First-principles data

r2SCAN predicts that orthorhombic Fe2Pd7 (010) (space group Fmmm, orthorhombic) (11.3 Å film) has a surface energy per unit area of 1.56 J m-2.
r2SCAN+D3(BJ)-ATM+SOC gives rhombohedral CsBr3 (11-20) (space group R-3m, rhombohedral) (12.8 Å film) (remark: doubtful: it includes the strain energy of another functional's geometry) a surface energy per unit area of 0.14 J m-2.